Computed values

Ta2V2CrRh [P-1]; r2SCAN+rVV10; computed band gap 0.00 eV
InCuO (indium copper oxide) [Cmme, orthorhombic], under 2.5 GPa; DFT (LDA); computed band gap 0.00 eV
C14H8S2 [P21/c], at 8 GPa; SCC-DFTB+LJ (tight binding); computed band gap 2.33 eV
intermetallic Ti₄RuAu [P4/mmm, tetragonal], uniaxial strain ε = +3.6% along [001]; DFT (r2SCAN); computed band gap 0.00 eV
Ru₂BC₃ [Fmm2, orthorhombic]; PBEsol+SOC; computed band gap 0.00 eV
La₂PdCuO₆ (lanthanum palladium copper oxide) [R-3, rhombohedral], biaxially strained by +3% in the (0001) plane; WC; computed band gap 0.00 eV
ordered InP₀.₄Sb₀.₆ [Immm, orthorhombic]; mBEEF; computed band gap 0.00 eV
Rh₄LiGaGe₂ (rhodium lithium gallium germanide) [P4/mmm, tetragonal]; PBEsol+DMFT; computed band gap 0.00 eV